MgScCl4 (P2/m) by r2SCAN linear response => Weiss constant θ from linear-response Jij 995 K
V2MgO3 (I4/mmm, no. 139) by r2SCAN linear response => Weiss constant θ from linear-response Jij -1666 K
Cu2La2O5 (Pbam, no. 55) by r2SCAN linear response => Weiss constant θ from linear-response Jij -203 K, T_N^MFA (linear response) 429 K
Fe2O3 (Imma) by r2SCAN linear response => Weiss constant θ from linear-response Jij -1385 K, mean-field Curie temperature from linear-response theory 1341 K, linear-response spin-wave stiffness constant 980 meV Å²; vs expt.: Fe2O3 (hematite, R-3c): Curie-Weiss temperature -2940 K
alpha-Fe5LiO8 by r2SCAN linear response => Weiss constant θ from linear-response Jij -1312 K, mean-field Curie temperature from linear-response theory 1276 K, linear-response spin-wave stiffness constant 1191 meV Å²
Fe5AgO8 (P4332, no. 212) by r2SCAN linear response => Weiss constant θ from linear-response Jij -1167 K, mean-field Curie temperature from linear-response theory 1219 K, linear-response spin-wave stiffness constant 1184 meV Å²